Simulation summary

Zr3Pd4P4 in Pm
functional: DFT (r2SCAN)
ΔH_f: -1.07 eV per atom

Hf3Co6Si2 in Im-3m
functional: DFT (r2SCAN)
ΔH_f: -0.50 eV per atom

Ag5SF5 in C2/m
functional: DFT (r2SCAN)
ΔH_f: -1.04 eV per atom

Cr3Co5 in Cmmm
functional: DFT (r2SCAN)
ΔH_f: 0.17 eV per atom

C10H12N2O5 in P21
functional: r2SCAN+rVV10
ΔH_f: -0.41 eV per atom

ordered MgIn0.5Ga0.5 in Fm-3m
functional: DFT (r2SCAN)
ΔH_f: -0.09 eV per atom

LiSr2AgO4 in P4/mmm
functional: DFT (r2SCAN)
ΔH_f: -2.00 eV per atom

SrCu4Sb2 in R-3m
functional: DFT (r2SCAN)
ΔH_f: -0.30 eV per atom